At the PET-MAD-S 1.6 (machine-learned potential) level, Ba$_{2}$ZnF$_{6}$ (space group P$\bar{3}$m1) shows a ΔE$_{f}$ of -3.71 eV atom⁻¹.
According to GGA-PBEsol, ZrTiN$_{2}$ (space group P$\bar{6}$) has a computed band-gap energy of 0.00 eV.